- As3Cd2PSi2 (C2, no. 5): DFT-HSE06 calculated smallest direct band-gap energy E_g,dir 1.73 eV, calculated band gap including spin-orbit coupling 1.70 eV
- Fe2Si2Yb (I4/mmm, no. 139): DFT-r2SCAN saturation magnetic polarisation J_s 0.65 T, spin polarization ratio at the Fermi level 50 %
- Sr2CuRhO6 (I4/m): DFT-r2SCAN EFG tensor eigenvalue V_zz for Sr -5.15 ×10²¹ V/m², Sr quadrupolar asymmetry parameter η_Q 0.00, absolute value of eQV_zz/h at the strontium nucleus 38.0 MHz, max. NQR freq. (Sr) 6.33 MHz, EFG tensor eigenvalue V_zz for Cu -4.48 ×10²¹ V/m², Cu quadrupolar asymmetry parameter η_Q 0.01
- Ce4Rh12Si (Im-3m): DFT-r2SCAN compression modulus 184 GPa